Calculated properties

Ba3Ti2SnO9 (Amm2) by rigid-ion Morse (force field) (remark: doubtful; without LO-TO splitting) -> highest Γ-point phonon frequency 696 cm^-1
monoclinic Cd₄S₃Se (Pm, no. 6) by PBE0@PBE -> computed band gap 2.62 eV
trigonal Zn₃SeTe₂ (P-3m1, no. 164) by GGA-PBE -> ρ 6.530 g/cc, avg. NN distance rNN 2.791 Å, a-axis lattice constant 3.961 Å, cell length c 9.925 Å, mean distance between the zinc site and the 6 closest atoms 2.824 Å
orthorhombic InGa₃N₃Sb (Pmm2, no. 25), +1.6% axial strain along [100] at fixed cross-section by PBE+D3(BJ) -> density of electronic states g(E) within roughly 0.2 eV on either side of the Fermi level 0.138 states/eV per atom